First-principles data

[r2SCAN] interstitial H near the interface of HfO2/SiO2 on Si(001), 2.8 Å into the amorphous SiO2 from interface 3, the second interface of SiO2 with HfO2, bonded to 1 O at charge +1, bonded to 1 Si at charge -1 (remark: one site in one model; its depth differs with its charge; the same calculation in HSE06 missed its lab check): E(+1/-1) − EV, with EV of Si = 0.49 eV
[HISS] normal near-interfacial Si-Si bond (F added) in SiO2-on-Si(001) model 2, 1.9 Å into the Si from interface 1 (remark: one site in one model; the passivant doesn't stay bonded at the defect; the defect moves or rebonds away from this site; its rebonding leaves an atom further out short of a bond; the same calculation in HSE06 missed its lab check): E(+1/-1) − EV, with EV of Si = 1.24 eV
[r2SCAN] (V_O + 2H) defect near the interface of HfO2 with the Si(001) substrate, 2.7 Å into the amorphous HfO2 from interface 1, the upper (001) face of Si against HfO2 (remark: one site in one model; the same calculation in HSE06 missed its lab check): E(+2/0) − EV, with EV of Si = 0.63 eV
[HISS] a Si vacancy near the interface of Si2N2O on Si(001), 0.9 Å into the Si from interface 2, at a site bonded to 1 N + 1 O + 2 Si (remark: one site in one model; one charge is only metastable; its rebonding leaves an atom further out short of a bond; the same calculation in HSE06 missed its lab check): E(+2/+1) − EV, with EV of Si = -0.03 eV
[TASK] S-substituted N dangling bond (two Si neighbours) near the Si3N4/Si(001) interface, 0.4 Å into the amorphous Si3N4 from interface 1 (remark: one site in one model; one charge is only metastable; the glass itself may hold the carrier; its depth differs with its charge; the same calculation in HSE06 missed its lab check): E(+2/+1) − EV, with EV of Si = -0.55 eV